Relaxed structures from a DFT study of HI adsorbed on Ir(111) precovered with 13.6 F per nm²

They can include metastable forms and reference structures, such as a clean host or a free molecule. Learned potentials proposed many of the starting structures, and made any amorphous part.

A slab (F14HIIr96), relaxed in rev-vdW-DF2 with the first 64 atoms held:
112
Lattice="10.9144 0 0 -5.4572 9.4522 0 0 0 27.5" pbc="T T F"
Ir 1.364 0.788 6
Ir 4.093 0.788 6
Ir 6.822 0.788 6
Ir 9.55 0.788 6
Ir 0 3.151 6
Ir 2.729 3.151 6
Ir 5.457 3.151 6
Ir 8.186 3.151 6
Ir -1.364 5.514 6
Ir 1.364 5.514 6
Ir 4.093 5.514 6
Ir 6.822 5.514 6
Ir -2.729 7.877 6
Ir 0 7.877 6
Ir 2.729 7.877 6
Ir 5.457 7.877 6
Ir 0 0 8.228
Ir 2.729 0 8.228
Ir 5.457 0 8.228
Ir 8.186 0 8.228
Ir -1.364 2.363 8.228
Ir 1.364 2.363 8.228
Ir 4.093 2.363 8.228
Ir 6.822 2.363 8.228
Ir -2.729 4.726 8.228
Ir 0 4.726 8.228
Ir 2.729 4.726 8.228
Ir 5.457 4.726 8.228
Ir -4.093 7.089 8.228
Ir -1.364 7.089 8.228
Ir 1.364 7.089 8.228
Ir 4.093 7.089 8.228
Ir 0 1.575 10.456
Ir 2.729 1.575 10.456
Ir 5.457 1.575 10.456
Ir 8.186 1.575 10.456
Ir -1.364 3.938 10.456
Ir 1.364 3.938 10.456
Ir 4.093 3.938 10.456
Ir 6.822 3.938 10.456
Ir -2.729 6.301 10.456
Ir 0 6.301 10.456
Ir 2.729 6.301 10.456
Ir 5.457 6.301 10.456
Ir -4.093 8.665 10.456
Ir -1.364 8.665 10.456
Ir 1.364 8.665 10.456
Ir 4.093 8.665 10.456
Ir 1.364 0.788 12.684
Ir 4.093 0.788 12.684
Ir 6.822 0.788 12.684
Ir 9.55 0.788 12.684
Ir 0 3.151 12.684
Ir 2.729 3.151 12.684
Ir 5.457 3.151 12.684
Ir 8.186 3.151 12.684
Ir -1.364 5.514 12.684
Ir 1.364 5.514 12.684
Ir 4.093 5.514 12.684
Ir 6.822 5.514 12.684
Ir -2.729 7.877 12.684
Ir 0 7.877 12.684
Ir 2.729 7.877 12.684
Ir 5.457 7.877 12.684
Ir 2.739 0.005 14.93
Ir -1.347 2.367 14.912
Ir 1.38 2.36 14.936
Ir 4.098 2.366 14.944
Ir 6.819 2.366 14.924
Ir -2.722 4.719 14.94
Ir 0.007 4.723 14.941
Ir 2.738 4.726 14.948
Ir 5.46 4.727 14.948
Ir -1.363 7.085 14.938
Ir 1.369 7.079 14.94
Ir 4.102 7.086 14.945
Ir 6.821 7.078 14.936
Ir 0.001 9.449 14.934
Ir 2.727 9.434 14.907
Ir -5.457 9.451 14.923
Ir 0 1.572 17.08
Ir 2.738 1.57 17.086
Ir 5.487 1.571 17.091
Ir 8.196 1.554 17.053
Ir -1.368 3.91 17.09
Ir 1.372 3.934 17.088
Ir 4.107 3.936 17.096
Ir 6.84 3.916 17.095
Ir -2.731 6.294 17.086
Ir -0.002 6.289 17.084
Ir 2.736 6.307 17.1
Ir 5.461 6.314 17.103
Ir -4.098 8.662 17.081
Ir -1.37 8.662 17.077
Ir 1.354 8.666 17.081
Ir 4.079 8.685 17.136
F 0.079 1.62 19.009
F 2.757 1.57 18.983
F 5.52 1.566 18.994
F -1.379 3.868 18.992
F 1.377 3.934 18.981
F 4.112 3.933 18.989
F 6.854 3.891 18.996
F -2.72 6.282 18.984
F -0.011 6.274 18.977
F 2.722 6.283 19.01
F 5.479 6.322 19.02
F 1.223 8.622 18.997
F -1.375 8.658 18.974
F -3.951 8.653 19.265
H -4.845 8.698 19.667
I 3.818 9.018 19.704

A slab (F14HIIr96), relaxed in rev-vdW-DF2 with the first 64 atoms held:
112
Lattice="10.9144 0 0 -5.4572 9.4522 0 0 0 27.5" pbc="T T F"
Ir 1.364 0.788 6
Ir 4.093 0.788 6
Ir 6.822 0.788 6
Ir 9.55 0.788 6
Ir 0 3.151 6
Ir 2.729 3.151 6
Ir 5.457 3.151 6
Ir 8.186 3.151 6
Ir -1.364 5.514 6
Ir 1.364 5.514 6
Ir 4.093 5.514 6
Ir 6.822 5.514 6
Ir -2.729 7.877 6
Ir 0 7.877 6
Ir 2.729 7.877 6
Ir 5.457 7.877 6
Ir 0 0 8.228
Ir 2.729 0 8.228
Ir 5.457 0 8.228
Ir 8.186 0 8.228
Ir -1.364 2.363 8.228
Ir 1.364 2.363 8.228
Ir 4.093 2.363 8.228
Ir 6.822 2.363 8.228
Ir -2.729 4.726 8.228
Ir 0 4.726 8.228
Ir 2.729 4.726 8.228
Ir 5.457 4.726 8.228
Ir -4.093 7.089 8.228
Ir -1.364 7.089 8.228
Ir 1.364 7.089 8.228
Ir 4.093 7.089 8.228
Ir 0 1.575 10.456
Ir 2.729 1.575 10.456
Ir 5.457 1.575 10.456
Ir 8.186 1.575 10.456
Ir -1.364 3.938 10.456
Ir 1.364 3.938 10.456
Ir 4.093 3.938 10.456
Ir 6.822 3.938 10.456
Ir -2.729 6.301 10.456
Ir 0 6.301 10.456
Ir 2.729 6.301 10.456
Ir 5.457 6.301 10.456
Ir -4.093 8.665 10.456
Ir -1.364 8.665 10.456
Ir 1.364 8.665 10.456
Ir 4.093 8.665 10.456
Ir 1.364 0.788 12.684
Ir 4.093 0.788 12.684
Ir 6.822 0.788 12.684
Ir 9.55 0.788 12.684
Ir 0 3.151 12.684
Ir 2.729 3.151 12.684
Ir 5.457 3.151 12.684
Ir 8.186 3.151 12.684
Ir -1.364 5.514 12.684
Ir 1.364 5.514 12.684
Ir 4.093 5.514 12.684
Ir 6.822 5.514 12.684
Ir -2.729 7.877 12.684
Ir 0 7.877 12.684
Ir 2.729 7.877 12.684
Ir 5.457 7.877 12.684
Ir 4.095 2.344 14.906
Ir -1.354 2.364 14.943
Ir 1.369 2.361 14.94
Ir 6.828 2.361 14.938
Ir -2.72 4.723 14.944
Ir 0 4.729 14.934
Ir 2.725 4.734 14.898
Ir 5.477 4.731 14.913
Ir -4.085 7.087 14.945
Ir -1.361 7.087 14.947
Ir 1.367 7.087 14.942
Ir 4.101 7.09 14.939
Ir -5.45 9.447 14.943
Ir -2.726 9.444 14.943
Ir 0.007 9.446 14.943
Ir 2.733 9.449 14.943
Ir 4.087 3.937 17.023
Ir 0.009 1.574 17.089
Ir 2.745 1.588 17.094
Ir 5.449 1.594 17.086
Ir 8.188 1.579 17.088
Ir -1.345 3.933 17.093
Ir 6.806 3.935 17.09
Ir -2.723 6.291 17.095
Ir 0.013 6.295 17.09
Ir 2.744 6.278 17.089
Ir 5.454 6.277 17.094
Ir -4.086 8.656 17.091
Ir -1.357 8.663 17.09
Ir 1.371 8.664 17.089
Ir 4.099 8.656 17.088
Ir 1.404 3.928 17.155
F -0.02 1.511 18.999
F 2.783 1.528 19.015
F 5.435 1.625 18.991
F 8.187 1.578 18.982
F -1.321 3.935 19.023
F 6.779 3.933 18.993
F 5.442 6.24 18.998
F -2.724 6.288 18.989
F -0.018 6.348 19.001
F 2.782 6.332 19.011
F -4.084 8.646 18.984
F -1.35 8.662 18.982
F 1.374 8.67 18.982
F 4.104 8.653 18.98
I 1.364 3.935 19.824
H 2.992 3.916 20.092
